Calculated properties

Formula & Space group & Theory & Calculated band gap [eV] & experimental value \\
\hline
CaInBr3 & Cmcm & HSE & 3.9 & - \\
ilmenite-type NaNbO3 & R-3 & r²SCAN & 4.6 & NaNbO3 (Pbcm): band gap = 3.48 eV \\
CuCl & Fm$\bar{3}$m, #225 & HSE & 2.3 & CuCl (F-43m): band gap = 3.4 eV (0 K) \\
Cu9S5 & R-3m & r2SCAN+rVV10 & 0.0 & - \\